DFT results

| crystal | symmetry | system | theory | DOS within ~0.4 eV of EF [states/eV per atom] |
|---|---|---|---|---|
| Zr2PbC | P63/mmc | - | HISS | 0.350 |
| Ba2PtPdGa6 | R-3m | - | r2SCAN | 0.262 |
| ZrIrRhIn | I-4m2 | - | r2SCAN | 0.282 |
| orthorhombic Rh5Si3 | Pbam | - | OFR2 | 0.474 |
| hexagonal Hf4InGaN2 | P-6m2 | - | HSE06 | 0.275 |
| Cu9Zn2Ge | P4/mmm | Al substituting for Zn, 1 in 8 | r2SCAN | 0.275 |
| Sr2PdNiAs4 | Pm | Pt substituting for Pd, 1 in 4 | r²SCAN-L | 0.408 |
| Zr6CoSn2 | P-62m | neutral Zr vacancy (13-fold site), 27-atom cell | PBEsol | 1.028 |